- Rh7In in #225: LDA (VWN) electronic density of states near the Fermi level (within about 0.4 eV) 1.115 states/eV per atom
- cubic CaSiO3 perovskite in #221, substitutional Pd on the Ca site (PdCa), 1 of 8 replaced: TPSS total magnetic moment per cell 2 Bohr magnetons, largest local magnetic moment (spin contribution) 1.283 Bohr magnetons
- Mo3GeSi5 in #44, (010)-oriented surface, slab thickness = 4.8 Å: PET-OMAD-S (machine-learned potential) surface energy 2.77 J/m2
- Sc2Ni2BiSb in R3m, Se substituting for Sb, 25% Se: LAK computed maximum gap around the Fermi energy 0.395 eV, computed electronic gap between occupied and empty levels 0.000 eV
- NbV6Mo2 in #12, (100)-oriented surface, slab thickness = 9.1 Å: DFT-r2SCAN average nearest-neighbor distance 2.514 Å, slab thickness d between the centres of the outermost atoms 7.458 Å, minimum nearest-neighbour distance 2.378 Å
- Ni2MoGe3 in Pmc21, Bi substituting for Ge (next to 4 Mo and 2 Ni), 1 in 12: MS1 electronic density of states near the Fermi level (within about 0.4 eV) 0.342 states/eV per atom
- rutile TiO2 in P42/mnm: DFT-HSE06 computed maximum gap around the Fermi energy 3.431 eV, computed electronic gap between occupied and empty levels 3.431 eV [experimental value: band gap 3.1 eV (rutile, bulk)]
- Ca2SnO4 in #55, (100)-oriented surface, slab thickness = 14.3 Å: SG4 (remark: doubtful: it includes the strain energy of another functional's geometry) surface energy 1.57 J/m2
- SrRuRhP2 in #119: r²SCAN+SOC electronic density of states near the Fermi level (within about 0.4 eV) 0.317 states/eV per atom
- Fe2CoPt3 in #10, (110)-oriented surface, slab thickness = 9.2 Å: HISS magnetization M 1.71 μ_B/atom
- ScAu4 in #87, (001)-oriented surface, slab thickness = 6.0 Å: DFT-r2SCAN computed band gap Eg 0.00 eV
- In2GeSTe2 in P3m1: DFT-PBEsol (remark: without LO-TO splitting) highest phonon wavenumber at q = 0 (without LO–TO splitting) 174 1/cm
- MnAl in #221, substitutional Ti on the Mn site (TiMn), 1 of 16 replaced: DFT-HSE06 electronic density of states near the Fermi level (within about 0.4 eV) 0.327 states/eV per atom, spin polarization near the Fermi level -39.53 %, largest local magnetic moment (spin contribution) 3.967 Bohr magnetons
- CuTiO3 in #2, neutral Ti vacancy (VTi), 30 atoms/cell: r²SCAN+rVV10 total magnetic moment per cell 0.000 Bohr magnetons, largest local magnetic moment (spin contribution) 0.636 Bohr magnetons
- Au5Zn2 in #15, (001)-oriented surface, slab thickness = 11.0 Å: HSE12 workfunction 4.68 eV
- HfPd3 in #221: r²SCAN+SOC (remark: doubtful) electronic density of states near the Fermi level (within about 0.4 eV) 0.514 states/eV per atom